crystal & symmetry & case & theory & remark & result \\
\hline
AlNb3 & Pm-3n & randomly distributed substitutional Al on Nb sites, 8% of Nb sites, equivalent to 6.2 per 100 total lattice sites & GGA-PBEsol & - & closest Al···Al contact 2.54 angstrom; minimum Al–Nb nearest-neighbor distance 2.60 angstrom; closest Nb···Nb contact 2.50 angstrom \\
AlZr3 & Pm-3m & randomly distributed substitutional Al on Zr sites, 8% of Zr sites, equivalent to 5.8 per 100 total lattice sites & GGA-PBEsol & - & closest Al···Al contact 2.93 angstrom; minimum Al–Zr nearest-neighbor distance 2.88 angstrom; closest Zr···Zr contact 2.93 angstrom \\
AlCo & Pm-3m & random vacancies on the Al sublattice, 11.8 per 100 lattice sites, i.e. 24% of the Al sublattice, ferromagnetic initialization & GGA-PBEsol & not fully relaxed & closest Al···Al contact 2.60 angstrom; minimum Al–Co nearest-neighbor distance 2.26 angstrom; closest Co···Co contact 2.19 angstrom \\